Simulation summary

r²SCAN+rVV10 predicts that rhombohedral CH<sub>3</sub>O<sub>4</sub>PZn in No. 148 has a bulk modulus K of 42 GPa. DFT (r2SCAN) gives tetragonal UPt<sub>2</sub>Si<sub>2</sub> in No. 129 a bulk modulus K of 168 GPa.